Simulation summary

Co4Cu5Ni4Ru (Pm) was studied in HSE06 (remark: doubtful: it includes the strain energy of another functional's geometry), where its excess enthalpy over a mechanical mixture of R3m Co2Ni2Cu3 and R3m Co2Ni2Ru3 equals 5.962 meV per atom.